Computed values

Formula, Symmetry, System, Method, "Distance from the Ba atom to its nearest neighbour, Se (charge +1) [Å]", Displacement of the Ba atom from the lattice site (charge +1) [Å], "Distance from the Ba atom to its nearest neighbour, Se (charge 0) [Å]", Displacement of the Ba atom from the lattice site (charge 0) [Å]
Zn3MgSe4, "P-43m, cubic", "Ba-for-Zn substitution, ordered alloy", DD-RSH-CAM, 2.94, 0.77, 2.99, 0.10